C (Fd-3m), Ag on C's site, charge +2, spin 1/2, about C3v symmetry, nucleus: C with 4 C at 1.52 to 1.54 Å, 5.45 Å from the atom with the most spin, mean of 3 alike; HSE06; ¹³C isotropic hyperfine parameter a$_{iso}$: 5.58 MHz; ¹³C anisotropic hyperfine parameter b (A∥ = a + 2b): 0.98 MHz; atomic spin population (Voronoi partitioning): 0.007 electrons; atomic s spin population ρ$_{s}$ (PAW sphere): 0.001 electrons; integrated p spin density inside the atomic PAW sphere: 0.004 electrons